Calculated properties

Na2CaAu3As3 (space group R-3c) / DFT (r2SCAN) / bulk modulus: 53 GPa
Na3Dy4Cu24NiO32 (space group R-3) / r2SCAN+U / density: 6.90 g/cm³ / energy above competing phases: 46 meV/atom / states at Fermi level: 0.15 per eV per atom